DFT results

compound	symmetry	case	functional	remark	result
tetragonal barium lead titanium oxide BaPbTiO4	I4mm, #107	-	revPBE	-	directional harmonic mean hole mass ⟨1/m_h*⟩⁻¹ 0.764 m_0
In4TeSe2S	-	sheet	PBE+D4	-	directional harmonic mean hole mass ⟨1/m_h*⟩⁻¹ 0.249 m_0
Hf3SnO8	P-4m2	-	WC	doubtful	directional harmonic mean hole mass ⟨1/m_h*⟩⁻¹ 1.504 m_0
orthorhombic SnHfSi2O8	Pmmm, #47	-	GGA-PBE	-	directional harmonic mean hole mass ⟨1/m_h*⟩⁻¹ 1.978 m_0; G_Hill 108.8 GPa; E_Hill 279.0 GPa
marcasite-type RuAs2	Pnnm	-1.5% uniaxial strain along [010]	GGA-PBE	-	directional harmonic mean hole mass ⟨1/m_h*⟩⁻¹ 0.192 m_0; strain energy per atom 4.101 meV per atom; uniaxial stress (tension positive) -5.109 GPa
monoclinic NaBS2	P2_1/c, #14	-	PBE+D3	-	directional harmonic mean hole mass ⟨1/m_h*⟩⁻¹ 0.756 m_0
orthorhombic GeS2	Ibam, #72	+2.4% biaxial strain in the (001) plane, other dimensions held	rVV10	-	directional harmonic mean hole mass ⟨1/m_h*⟩⁻¹ 1.900 m_0; strain energy per atom 2.357 meV per atom; mean biaxial stress (tension positive) 0.559 GPa
hexagonal Al4N3P	P-6m2, #187	-	revPBE+D3(BJ)	-	directional harmonic mean hole mass ⟨1/m_h*⟩⁻¹ 0.127 m_0
Tl2NCl	Pmn21	-	LDA	doubtful	directional harmonic mean hole mass ⟨1/m_h*⟩⁻¹ 0.793 m_0
trigonal scandium yttrium aluminum oxide ScYAl2O6	P-3m1, #164	-	GGA-PBEsol	-	directional harmonic mean hole mass ⟨1/m_h*⟩⁻¹ 1.145 m_0
SnGe5O3Se3	-	atomically thin sheet	GGA-PBE	-	directional harmonic mean hole mass ⟨1/m_h*⟩⁻¹ 0.730 m_0
monoclinic Hf2ZrGeO8	P2/m, #10	-	GGA-PBEsol	-	directional harmonic mean hole mass ⟨1/m_h*⟩⁻¹ 1.875 m_0